DFT results

| formula | space group | case | theory | remark | result |
|---|---|---|---|---|---|
| Pt | Fm-3m | B step (close-packed, with a triangular microfacet) on the (111) surface, unreconstructed, one layer high | DFT (PBEsol) | the same calculation in r2SCAN+rVV10 missed its lab check | step formation energy per length (extrapolated to an isolated step from terraces 5.6 to 15.2 Å wide) 97.9 meV/Å |
| Ti | P63/mmc | alternating A- and B-type close-packed steps on the (0001) surface, 1 ML high, unreconstructed | RPBE on rescaled PBEsol geometries | the same calculation in r2SCAN+rVV10 missed its lab check | step formation energy per length (extrapolated to an isolated step from terraces 5.0 to 13.8 Å wide) 64.9 meV/Å |